Q: What does RPBE give for Si diffusion along the Σ9 (114)[1-10] symmetric tilt grain boundary in bcc W (remark: the same calculation in r2SCAN missed its lab check)?
A: The E_seg relative to the most stable bulk W site (negative = bound) is -1.53 eV.